{"formula": "monoclinic hafnia", "sg": "P2_1/c, no. 14", "case": "N-Sn pair (N_i–Sn_Hf), charge +3, C1 symmetry, local vibrational mode: the highest of 2", "xc": "RPBE at r²SCAN's lattice", "remark": "its lab check passed, but had no case like this; the structure may be metastable in r2SCAN", "harmonic mode frequency ω (96-site supercell, Brillouin zone sampled at one point) [cm⁻¹]": 1009}
{"formula": "glassy SiO2 of low density", "case": "one CO molecule", "xc": "r²SCAN on r²SCAN+rVV10 geometries", "remark": "not checked against measurements; the glass is a bond-switching model", "median permeation barrier over 5 cells (highest point on the lowest-barrier path through the glass, relative to the free gas) [eV]": 0.07, "activation energy for diffusion, from the most stable site to the top of the easiest path through the glass (median of 5 cells) [eV]": 0.19}
{"formula": "gas-phase reaction MoCl4(NCMe)2 + H2 → MoHCl3(NCMe)2 + HCl", "case": "NCMe: acetonitrile", "xc": "transition-state theory on r²SCAN-D4//PBE0-D3(BJ)", "remark": "not checked against measurements; oxidative addition wasn't searched", "log10 of the rate per molecule in s⁻¹ at a co-reactant partial pressure of 100 Pa and 200 °C": -10.7, "log10 of the rate per molecule in s⁻¹ at a co-reactant partial pressure of 100 Pa and 300 °C": -8.1, "log10 of the rate per molecule in s⁻¹ at a co-reactant partial pressure of 100 Pa and 400 °C": -6.4}
{"formula": "Sr-substituted Pbca Hf0.5Zr0.5O2 (antipolar orthorhombic), Sr/(all cations) = 9.38%, compensating O vacancy site fraction = 4.69%", "case": "zero stress, one Zr15Hf14Sr3O61 special quasirandom structure (SQS)", "xc": "r²SCAN+rVV10", "effective number of nearest neighbors of O": 3.2, "average bond length of O [Å]": 2.132}
{"formula": "diamond cubic Si", "sg": "Fd-3m", "case": "Ag on Si's site, in its lowest form at each charge", "xc": "DD-r²SCAN", "remark": "the spin is unsure", "relaxation volume in charge state 0 [Å^3]": 5.1, "slope of the defect formation energy versus biaxial strain in the (001) plane (tensile positive) for charge state 0 [meV/%]": -40, "formation energy change per unit tensile strain under [110] uniaxial stress, defect charge 0 [meV/%]": -19}
{"formula": "amorphous phase of In-Ga-Zn-O with 1:1:2 cation stoichiometry", "case": "O atom (neighbours Ga at 1.89 Å (which has 5 O), Zn at 1.97 Å (4 O), Zn at 2.08 Å (5 O), In at 2.18 Å (5 O)), no defects, quench #4, broadening = 1 eV, energy calibrated to expt. ZnO peak", "xc": "r²SCAN with a full core hole", "remark": "such values missed their lab check; a learned potential made the glass", "rising-edge energy at 0.25 Mb in the O K-edge absorption spectrum [eV]": 532.01, "center of gravity of the O K-edge absorption from 528 to 548 eV [eV]": 538.81, "X-ray absorption peak energy Ep (O K edge, 1st of 4 peaks) [eV]": 534.0, "O K-edge XAS peak position (peak 2 of 4) [eV]": 535.5, "O K-edge XAS peak energy E_peak (3rd of 4) [eV]": 539.4, "energy of the 4th of 4 peaks in the oxygen K-edge X-ray absorption spectrum [eV]": 541.7}
{"formula": "Ga2O3 in the amorphous state", "case": "Ga atom (neighbours O at 1.85, 1.90, 1.93, 1.96 and 2.13 Å; nearest metal Ga at 2.78 Å; 4.44 Å from the defect) at an O vacancy (charge +1; the missing O was bonded to 2 Ga; nearest metals Ga at 1.8 Å, Ga at 1.9 Å, Ga at 2.6 Å, Ga at 3.6 Å and Ga at 3.6 Å)", "xc": "r2SCAN", "remark": "a learned potential made the glass; the structure isn't a minimum in HSE06; this form is never the stable one in HSE06", "s-projected atomic spin population (PAW sphere) [electrons]": 0.002, "l = 1 projected spin population in the atom's PAW augmentation sphere [electrons]": 0.001, "spin-up minus spin-down d occupation in the atom's PAW sphere [electrons]": 0.001}
{"formula": "bare ruthenium(0001)", "case": "reaction [C3H8N]* + HfCp(NMe2)3 → NMe2* + [C3H8N]Hf(C5H5)(NMe2)2* (HfCp(NMe2)3 = (cyclopentadienyl)tris(dimethylamido)hafnium) at a full inhibitor layer of trimethylamine (bound by NMe3 → C3H8N* + ½ H2; 3.2 per nm²), less one molecule per cell,, 1.57 nm² supercell, gas pressure 10 Pa", "xc": "transition-state theory on optB88-vdW//r²SCAN+rVV10", "remark": "not checked against measurements; a product has no bond to the surface, and might desorb; an unconfirmed saddle; the product can fall back, so it assumes a further step that takes 1 s; with estimated vibrations", "log10 of net reaction events per site per second at 150 °C, disregarding competing reactions": -15.4, "log10 of net reaction events per site per second at 250 °C, disregarding competing reactions": -16.1, "log10 of net reaction events per site per second at 350 °C, disregarding competing reactions": -16.8}
{"formula": "gas-phase ion-pair dissociation e⁻ + CHFClI → CFClI⁺ + H⁻ + e⁻", "xc": "r²SCAN-D4//ωB97X-D3(BJ)", "remark": "not checked against measurements", "reaction threshold energy from thermochemistry at 0 K [eV]": 11.05}
{"formula": "aqueous conversion of [Cu(H3SiO4)2(H2O)4] (octahedral, doublet, ligand bound by 2 O, protonated at O ×6) to [Cu(H3SiO4)2(H2O)3] (square pyramidal, doublet, ligand bound by 2 O, protonated at O ×6)", "case": "balanced by liquid water; ligand, in any protonation state: silicate", "xc": "r²SCAN-D4/SMD//B3LYP-D4 with no outer waters", "remark": "not checked against measurements", "Gibbs energy change under standard-state conditions at 25 °C [kJ mol⁻¹]": -14.1}
{"formula": "amorphous phase of In-Ga-Zn-O with 1:1:4 cation stoichiometry", "case": "H atom (neighbours Zn at 1.63 Å (which has 3 O), Ga at 1.85 Å (4 O); nearest O at 2.50 and 2.60 Å) at an O vacancy holding one H (charge -1; as H on metal; the missing O was bonded to 1 In, 1 Ga and 2 Zn; nearest metals Zn at 1.6 Å, In at 1.6 Å, Zn at 2.1 Å, Zn at 2.4 Å and Ga at 2.9 Å)", "xc": "r2SCAN", "remark": "such values missed their lab check, which had only other elements; a learned potential made the glass; it may ionize in a larger cell; metals trap two of the electrons, and in HSE06 such forms are almost never as stable as charge +1", "²H quadrupole coupling C_Q (eQV_zz/h) [MHz]": 0.050, "asymmetry ηQ of the quadrupole coupling tensor": 0.65}
{"formula": "Mo(C6H6)2 adsorbed on an amorphous Si2N2O surface terminated with 1.7 NH2, 3.4 OH and 3.4 NH groups per nm²", "case": "adsorbed without dissociation, 0.85/nm²", "xc": "RPBE-D3//r²SCAN+rVV10", "remark": "not checked against measurements; one small patch, and a learned potential made the glass; the surface is metastable, as it has a lower form", "adsorption energy, negative when adsorption is favourable [eV]": -0.77}
{"formula": "aqueous [SnCl3]⁻", "case": "trigonal pyramidal, singlet", "xc": "ωB97M-V/SMD//B3LYP-D4 with no outer waters", "Wiberg bond index (WBI) between Sn and Cl": 0.64}
{"formula": "the gas-phase abstraction Zn(C2H5)2 + OH → Zn(C2H4)(C2H5) + H2O", "xc": "r²SCAN-D4//ωB97X-D3(BJ)", "reaction enthalpy ΔHr (298 K) [kJ mol⁻¹]": -110.7}
{"formula": "cyclo[C(CH2CH3)CH2CH2CH2CHCH]* → cyclo[C(CH2CH3)CH2CH2CHCHCH]* + H* on Mo(110)", "xc": "rev-vdW-DF2", "remark": "not checked against measurements", "reaction energy for separately adsorbed reactants and products [eV]": -0.66}
{"formula": "amorphous InGaZnO4 with a surface OH density of 6.9 nm⁻²", "case": "Zr atom (in C8H25N4Zr; bonded to 4 N, and to 2 O of the surface) of reacted Zr(NMe2)4 (turned into C8H25N4Zr (with H from the slab, on Ga and O)), at a coverage of 0.86/nm²", "xc": "PBEsol ΔSCF on r²SCAN+rVV10 geometries", "remark": "its lab check passed, but had no case like this; one small patch, and a learned potential made the glass; the surface is metastable, as it has a lower form; its calibration, in a metal, may not carry over; other products may be lower; less sure for a transition metal in a compound", "Zr 3d5/2 binding energy (referenced to the vacuum level of the adsorbate-free surface, calibrated to one measured line) [eV]": 185.22}
{"formula": "SiMe3(NMe2) adsorbed on fluorinated bixbyite In2O3(111), with 3.4 bridging F per nm²", "case": "adsorbed without dissociation, 0.56/nm²", "xc": "r²SCAN+rVV10", "energy cost of deforming the surface to its adsorbed geometry [eV]": 0.31, "E(adsorbate in adsorbed geometry) − E(relaxed free adsorbate) [eV]": 0.34, "adsorbate-surface interaction energy E_int at the adsorbed geometry [eV]": -2.03, "dispersion component of the adsorption energy from the nonlocal correlation functional [eV]": -0.60}
{"formula": "zinc blende Ge0.5Si0.5", "sg": "F-43m, no. 216", "case": "Cr on the Si site (CrSi), ordered configuration, charge state 0, spin S = 2/2", "xc": "HSE06", "remark": "from a small supercell, whose images affect the defect strongly", "nearest-neighbor Cr–Ge distance (4 Ge atoms) [Å]": 2.47, "spring constant along the Cr–Ge axis for each of the 4 nearest Ge atoms [eV/Å²]": 6.4}
{"formula": "β-Si3N4", "sg": "P63/m", "case": "Ge on Si's site next to a vacancy of Si, charge -2, on the N site with 3 Si at 1.73 Å", "xc": "r2SCAN", "remark": "such values missed their lab check", "initial-state N 1s core-level binding energy shift relative to the pristine crystal for an atom 5.0 Å from the defect center [eV]": -1.11}
{"formula": "non-crystalline In-Ga oxide of metal composition In:Ga = 1:1", "case": "O atom (bonded to 4 In; 3.00 Å from the defect) at interstitial H (charge -1; as H on metal; nearest metals In at 1.9 Å, In at 2.3 Å, In at 2.7 Å, In at 3.2 Å and Ga at 3.4 Å)", "xc": "HSE06 on r²SCAN geometries", "remark": "such values missed their lab check; a learned potential made the glass; usually not the lowest form at this charge", "¹⁷O quadrupole coupling constant (C_Q) [MHz]": 4.30}
{"formula": "polar orthorhombic (Pca21) HfO2 with Sr on 3.12% of the cation sites and compensating vacancies on 1.56% of the O sites", "case": "(111) film at 0% biaxial strain, one quasi-random Hf31SrO63 cell, single domain, axis 1 the long one and 3 along the polarization as counted from fluorite", "xc": "PBEsol", "remark": "not checked against measurements", "effective piezoelectric coefficient d33,f of a clamped film along the film normal [pm/V]": -2.26}
{"formula": "the reaction SiH3CH2CHCH2* → CH2CHCH2* + SiH3* on Si-terminated PtSi(011) (axes b < a < c)", "xc": "harmonic transition-state theory on RPBE//rev-vdW-DF2", "lg(k_fwd/s⁻¹) at 200 °C": 1.9, "lg(k_fwd/s⁻¹) at 300 °C": 3.9, "lg(k_fwd/s⁻¹) at 400 °C": 5.3, "log10 of the reverse rate constant in s⁻¹ at 300 °C, per site at unit coverages": -0.8, "log10 of the reaction probability per gas-surface collision at 300 °C": -7.9}
{"formula": "interstitial Be in amorphous Ti42C17N41", "case": "largest interstitial voids as initial sites, relaxed, arithmetic mean over sites", "xc": "RPBE on r²SCAN geometries", "remark": "the same calculation in r2SCAN missed its lab check; a learned potential made the glass; other atoms move most in some hops; some hops end in hardly any well; some hops don't start from their lowest state; single hops understate the barrier to diffusion", "migration barrier of the lowest-energy single hop, relative to its starting site [eV]": 0.60, "dissolution energy at the saddle point of the lowest-barrier hop, relative to bulk Be [eV]": 0.19}
{"formula": "amorphous phase of In-Ga-Zn-O with 3:2:1 cation stoichiometry", "case": "O atom (neighbours Ga at 1.86 Å (which has 5 O), Zn at 2.01 Å (5 O), In at 2.13 Å (6 O)), melt-quench model no. 2, without defects", "xc": "LAK ΔSCF on r²SCAN geometries", "remark": "not checked against measurements; a learned potential made the glass", "O 1s BE shift vs. mean O BE of the defect-free film [eV]": -0.77}